{"compound": "FeReP", "space_group": "Pnma, no. 62", "method": "PET-OMat-S (machine-learned potential)", "formation energy [eV atom⁻¹]": -0.39}
{"compound": "Ta2Te3", "system": "neutral missing tellurium atom (site 3 of 3) in a sheet, 30-atom cell, Ta-rich", "method": "hybrid DFT (HSE06)", "remark": "doubtful: it includes the strain energy of another functional's geometry", "ΔEf [eV]": 2.30}
{"compound": "Sc2N(001) surface", "space_group": "I41/amd, no. 141", "system": "7.1 Å film", "method": "DFT (LDA)", "remark": "doubtful: it includes the strain energy of another functional's geometry", "surface energy per unit area [J m-2]": 1.59}
{"compound": "HfZr3P4", "space_group": "Pm-3m", "system": "Sb substituting for P (next to 2 Hf and 4 Zr), 1 in 16", "method": "DFT (r2SCAN)", "DOS within ~0.4 eV of EF [states/eV per atom]": 0.438}